First-principles data

Crystal & Symmetry & Case & Functional & Result \\
\hline
rhombohedral GeBi2I2 & R-3m & - & PBE+D3(BJ) & cell length a 4.302 Å; unit-cell edge length c 31.37 Å; mass per unit volume 7.375 g/cc; mean nearest-neighbor separation 3.058 Å; smallest first-neighbour distance of iodine 3.258 Å; longest I bond length in the first coordination shell 3.258 Å \\
hexagonal NbMoN2 & P63/mmc & - & DFT-PBE & cell length a 2.888 Å; unit-cell edge length c 11.58 Å; mass per unit volume 8.616 g/cc; mean nearest-neighbor separation 2.180 Å; smallest first-neighbour distance of nitrogen 2.151 Å; longest N bond length in the first coordination shell 2.266 Å \\
trigonal W3MoS4Se4 & P3m1 & - & PBE+D3(BJ) & cell length a 3.213 Å; unit-cell edge length c 24.92 Å; mass per unit volume 8.133 g/cc; mean nearest-neighbor separation 2.460 Å; smallest first-neighbour distance of tungsten 2.412 Å; longest W bond length in the first coordination shell 2.531 Å \\
monoclinic Cd2Bi2S4IBr & Cm & +3.6% biaxial strain in the (001) plane & DFT (r2SCAN) & cell length a 13.73 Å; cell length b 4.217 Å; unit-cell edge length c 9.535 Å; mass per unit volume 5.893 g/cc; mean nearest-neighbor separation 2.646 Å; smallest first-neighbour distance of cadmium 2.548 Å \\
orthorhombic Pb3ZrNb2O9 & Cmmm & +1.6% biaxial strain in the (001) plane & DFT (r2SCAN) & cell length a 5.900 Å; cell length b 17.58 Å; unit-cell edge length c 4.052 Å; mass per unit volume 8.239 g/cc; mean nearest-neighbor separation 2.210 Å; smallest first-neighbour distance of zirconium 2.026 Å \\
rhombohedral Ti4CN3 & R-3m & -3% biaxial strain in the (0001) plane & DFT-PBEsol & cell length a 2.898 Å; unit-cell edge length c 29.89 Å; mass per unit volume 5.623 g/cc; mean nearest-neighbor separation 2.079 Å; smallest first-neighbour distance of nitrogen 2.074 Å; longest N bond length in the first coordination shell 2.106 Å \\
In6Ga2Se5S3 & P3m1 & -1.5% uniaxial strain along [1-100] & PBE+D3(BJ) & cell length a 3.869 Å; unit-cell edge length c 32.61 Å; mass per unit volume 5.134 g/cc; mean nearest-neighbor separation 2.560 Å; smallest first-neighbour distance of gallium 2.505 Å; longest Ga bond length in the first coordination shell 2.629 Å \\
Ba2ScTaO6 & Pmm2 & - & DFT-PBE & cell length a 4.126 Å; cell length b 8.379 Å; unit-cell edge length c 4.158 Å; mass per unit volume 6.892 g/cc; mean nearest-neighbor separation 2.170 Å \\